First-principles data

Calculations on the neutral Fe(P) defect in filled skutterudite ThFe4P12 (34-atom cell) with r²SCAN+SOC yield a total magnetization of the cell of 1.001 μ_B, a maximum local spin moment of 1.673 μ_B and a largest absolute orbital contribution to an atom's magnetic moment of 0.034 μ_B.
With DFT (PBEsol), we obtain for the Al(Ni) defect in barium nickel trioxide (space group P6_3mc) (1 in 6) (remark: doubtful: the moment doesn't fit the electron count, so bands are partly filled on this k-mesh) a total magnetization of the cell of 0.829 μ_B and a maximum local spin moment of 0.078 μ_B.
Calculations on N substituting for O (5-fold site) in MgLa2TiO6 (space group C2/m) (1 in 18) with DFT (PBEsol) yield a total magnetization of the cell of 1 μ_B and a maximum local spin moment of 0.575 μ_B.
Calculations on the P(O) defect (2-fold site) in GdSeO3Cl (space group Pnma) (1 in 12) with PBEsol+SOC (remark: doubtful) yield a total magnetization of the cell of 28.82 μ_B, a maximum local spin moment of 6.742 μ_B and a largest absolute orbital contribution to an atom's magnetic moment of 0.034 μ_B.
With r²SCAN+D3(BJ), we obtain for the Ra(Rb) defect in CsRbAgSb (space group P2_1/m) (1 in 8) (remark: doubtful) a total magnetization of the cell of 0.137 μ_B and a maximum local spin moment of 0.012 μ_B.
Calculations on the Sn(Bi) defect in Ca2AlBiO6 (space group P2_1/c) (1 in 4) with BEEF-vdW yield a total magnetization of the cell of 0.987 μ_B and a maximum local spin moment of 0.114 μ_B.
With DFT (PBEsol), we obtain for the Cr(Zn) defect in zinc telluride (space group P6_422) (1 in 12) a total magnetization of the cell of 4 μ_B and a maximum local spin moment of 3.665 μ_B.
Calculations on Ti substituting for Sc in Mg2ScTaO6 (space group R3) (1 in 4) with DFT (r2SCAN) yield a total magnetization of the cell of 1 μ_B and a maximum local spin moment of 0.704 μ_B.
Calculations on As substituting for Cd in stannite Cu2CdSiTe4 (space group I-42m) (1 in 4) with hybrid DFT (HSE06) (remark: doubtful) yield a total magnetization of the cell of 0.500 μ_B and a maximum local spin moment of 0.138 μ_B.
With DFT (PBEsol), we obtain for the neutral O(i) defect in Sr2CuP2O8 (space group C2/m) (26-atom cell) (remark: not the ground state) a total magnetization of the cell of 2 μ_B and a maximum local spin moment of 0.628 μ_B.
With optB88-vdW, we obtain for the neutral Va(Br) defect (site 1 of 3) in cesium tetrabromogallate (space group Pnma) (24-atom cell) a total magnetization of the cell of 1.001 μ_B and a maximum local spin moment of 0.302 μ_B.
With DFT (PBEsol), we obtain for the neutral Va(Ir) defect in Ir2HgO6 (space group P-31m) (27-atom cell) (remark: doubtful: two programs disagree under PBEsol) a total magnetization of the cell of 0.001 μ_B.